DFT results

crystal, case, functional, maximum integrated Hirshfeld spin density on one terminal O atom directly bound to the central S, sum of Hirshfeld spin populations on O and H of the hydroxo ligand
gaseous SO2(OH), name: hydroxodioxosulfur, ωB97X-D3(BJ), 0.22, 0.13